The (11-20) surface of Sn2Ge3SeTe4 in R3m (8.7 Å film) was studied in DFT (PBEsol), where its calculated band gap equals 0.53 eV.
Within r2SCAN meta-GGA, a (110)-oriented surface of Al5PdRh4 in P4/mmm, tetragonal (4.2 Å thick film) is found to have a mean distance to the nearest neighbour of 2.537 Å, a distance between the film's outermost nuclei of 2.076 Å and a shortest distance between two atoms of 2.517 Å.
Within r2SCAN meta-GGA, an oxygen-for-sulfur substitution (3-fold site) in AlV4S8 in F-43m, cubic (3.12% O doping) (remark: doubtful: the cells may be in different spin or electronic states, so their differences needn't come from the stated change) is found to have a lattice constant a of 9.803 Å, a mean distance from the doped site to its 3 nearest neighbours of 1.948 Å and a change in volume per atom of 5.378 %.
An yttrium-for-niobium substitution in cation-ordered rock-salt lithium orthoniobate (site fraction 1/4) was studied in DFT-LDA, where its calculated widest gap near the Fermi level equals 3.492 eV and its calculated gap between filled and empty levels equals 0.000 eV.